Computed values

formula, symmetry, case, theory, remark, E_form [eV]
Au₃InSbBi, P2₁/m, "neutral Bi vacancy (V_Bi), 24-atom cell, from the pure elements", TM, doubtful: it includes the strain energy of another functional's geometry, 0.76
TaMoS4, P-6m2, "neutral Mo vacancy, 24-atom cell, from the pure elements", DFT-LDA, doubtful: it includes the strain energy of another functional's geometry, 6.93
PtCaP, Pmc2₁, "neutral P vacancy (V_P) (site 2 of 2), 24-atom cell, from the pure elements", r2SCAN meta-GGA, doubtful, 3.21
V₂HfP, Cmcm, "neutral P vacancy (Vac_P), 24-atom cell, from the pure elements", GGA-PBEsol, -, 5.62
CuNi₄Ti, F4̄3m, "neutral Cu vacancy (V_Cu), 24-atom cell, from the pure elements", r2SCAN meta-GGA, -, 1.94
LiNaSiH₆, P312, "neutral Na-on-Si antisite defect (Na_Si), 72-atom cell, from the pure elements", MACE-MPA-0 (machine-learned potential), -, 2.98
ordered In₀.₈Al₀.₂As, Cm, "neutral interstitial Li (Liᵢ), 30-atom cell, from the pure elements", GGA-PBEsol, "doubtful: the cell, or its vacuum, may be too small for this result", -0.21
GaIr₂Sr₂Si, P4mm, "neutral Ir-on-Ga antisite defect (Ir_Ga), 24-atom cell, from the pure elements", r²SCAN+SOC, -, 1.86
Ni₂Co₅Ge₄, P3m1, "neutral Ge-on-Co antisite defect (Ge_Co) (next to 1 Co, 6 Ge and 4 Ni), 33-atom cell, from the pure elements", SevenNet-l3i5 (machine-learned potential), -, -0.58
Zr2TiMo3N6, P312, "neutral Ti-on-Mo antisite (site 1 of 3), 36-atom cell, from the pure elements", r2SCAN meta-GGA, -, -2.52
Co₈MoNb₃, Cm, "neutral Co vacancy (V_Co) (site 2 of 6), 36-atom cell, from the pure elements", r2SCAN meta-GGA, doubtful: it includes the strain energy of another functional's geometry, 1.61
Cu₂AgAu, Pmmm, "neutral Cu-on-Ag antisite defect (Cu_Ag), 32-atom cell, from the pure elements", DFT-LDA, doubtful: it includes the strain energy of another functional's geometry, 0.31